Simulation summary

Compound	Space group	System	Functional	Remark	Result
CdBiO2Cl	P21/m	-	PBEsol	-	minimum optical phonon frequency ω_min at the Γ point (imaginary modes negative) 62.52 cm⁻¹; average electronic part of the relative permittivity 4.890; long-wavelength index of refraction (isotropic average) 2.211
Au3SF2	Immm	[100] axis strained by +2.4%, remaining dimensions unchanged	r2SCAN+D3(BJ)	without LO-TO splitting	highest phonon wavenumber at q = 0 (without LO–TO splitting) 343 cm⁻¹
rocksalt ZnSe	-	+1% (001) biaxial strain	r2SCAN	-	density of states N(E) averaged over approximately E_F ± 0.2 eV 0.278 states/eV per atom; average v_F 4.095 10⁵ m/s; energy relative to the unstrained structure 1.492 meV/atom; average in-plane stress (σ_xx + σ_yy)/2 (tensile > 0) 1.257 GPa
In5As2Sb3	R3m	+1.5% biaxial strain in the (11-20) plane	r2SCAN	-	minimum optical phonon frequency ω_min at the Γ point (imaginary modes negative) 27.20 cm⁻¹
In4Al2NSbAs4	Pm	-	HSE06	-	energy relative to the composition-weighted average of In4Al2NSb5 and In4Al2NAs5 in their Pm forms 22.88 meV/atom
Ca2AgO6I	R3	-	r2SCAN-L	-	computed energy gap 1.52 eV
RbIO3	Pmn21	-	G0W0+BSE	-	reflectivity at 589 nm 11.96 %; n at 589 nm 2.058
Hf3MoN4	Pmm2	-	PET-OMAD-S (machine-learned potential)	-	cell volume per atom 10.9 Å^3/atom
RbNaMgO2	C2/c	-1.5% biaxial strain in the (001) plane	evGW0@r2SCAN	-	computed energy gap 5.46 eV
La5YAu4Cd2	I4mm	-	PBEsol	-	bulk modulus 67 GPa
LaIr2B2N	I4/mmm	[001] axis strained by +1.6%, remaining dimensions unchanged	r2SCAN	without LO-TO splitting	highest phonon wavenumber at q = 0 (without LO–TO splitting) 1010 cm⁻¹
LiNbPtCd	F-43m	-	PET-OMat-S (machine-learned potential)	-	bulk modulus 135 GPa